DFT results

PET-OMat-S (machine-learned potential) predicts that monoclinic CsRb₂InBr₂Cl₂ [P2/m] (remark: doubtful: the cell and its end members may not have kept one structure) has an energy of mixing from CsRb2InBr4 and CsRb2InCl4 in the P2/m structure of 12.84 meV/atom.